Task: estimate the HSE06 (partly with r²SCAN force constants) + T-matrix and Boltzmann transport result for K_In in InP (charge state -2, off-center K, free-carrier scattering neglected) (remark: the same calculation in r2SCAN missed its lab check on dopants that give free carriers; the defect's scattering is probably a little low).
Answer: defect concentration giving ΔκL/κL,0 = −10% at room temperature 5.8e+17 cm⁻³ and defect concentration giving ΔκL/κL,0 = −50% at room temperature 1.3e+19 cm⁻³